## YHf5N6 [C2/m], neutral V_Hf (site 2 of 3), calculated in a cell of 36 atoms
r²SCAN results
density of states within about 0.4 eV of the Fermi level: 0.220 states/eV per atom

## K2Ca2AsP [P4mm]
PBEsol results
energy of mixing from KCaAs and KCaP in the P4/nmm structure: 1.535 meV/atom

## AuIn2 [Fm-3m], Ti_In, 1 of 16 replaced
r2SCAN+rVV10 results
density of states within about 0.4 eV of the Fermi level: 0.374 states/eV per atom

## Ta2Pd3 [I4/mmm]
r2SCAN+SOC results
calculated band gap: 0.00 eV

## MgGa2SnO6 [R3]
SOGGA results
calculated widest gap near the Fermi level: 2.472 eV
calculated gap between filled and empty levels: 2.472 eV

## MnRu2Sb [Fm-3m], Fe_Mn, 1 of 8 replaced
PBEsol+SOC results
density of states within about 0.4 eV of the Fermi level: 0.605 states/eV per atom
net spin moment of the cell: 33.05 μB
largest spin moment on one atom: 3.517 μB
largest orbital moment on one atom, in size: 0.072 μB

## Li2O [Fm-3m], H_O, 1 of 16 replaced
PBEsol results
remark: doubtful: the moment doesn't fit the electron count, so bands are partly filled on this k-mesh
net spin moment of the cell: 0.790 μB
largest spin moment on one atom: 0.022 μB

## MnFe7 [Cmmm]
SevenNet-l3i5 (machine-learned potential) results
lowest optical phonon at the zone centre (negative if imaginary): -27.21 cm⁻¹

## Ba2MnN4 [Fmmm]
N12 results
remark: doubtful
magnetic moment: 0.13 μB per atom

## MgNi4As2 [P42/mnm], neutral V_As, calculated in a cell of 28 atoms
LDA results
density of states within about 0.4 eV of the Fermi level: 0.627 states/eV per atom

## Ti3ZnN [Cmcm], Cu_Zn, 16.7% Cu doping
r2SCAN+D3(BJ) results
density of states within about 0.4 eV of the Fermi level: 0.653 states/eV per atom

## Ca2GeO4 [Fddd], Sn_Ge, 1 of 4 replaced
HSE06 results
calculated widest gap near the Fermi level: 4.915 eV
calculated gap between filled and empty levels: 4.915 eV

## α-KB3H8, C_B (4-fold site), 1 of 12 replaced
mBJ results
net spin moment of the cell: 1 μB
largest spin moment on one atom: 0.280 μB

## MnAl [Pm-3m], Si_Al, 1 of 16 replaced
PBEsol results
density of states within about 0.4 eV of the Fermi level: 0.971 states/eV per atom
spin polarisation near the Fermi level: -77.04 %
net spin moment of the cell: 28.05 μB
largest spin moment on one atom: 1.750 μB

## Sc4RuPd3 [P4/mmm], (110) surface, 11.3 Å film
HSE06 results
remark: doubtful: it includes the strain energy of another functional's geometry
surface energy: 1.55 J/m²

## NbNi7 [P-6m2], neutral Nb_Ni (site 3 of 3), Nb-rich environment, 24 atoms per supercell
PBEsol results
formation energy: 0.31 eV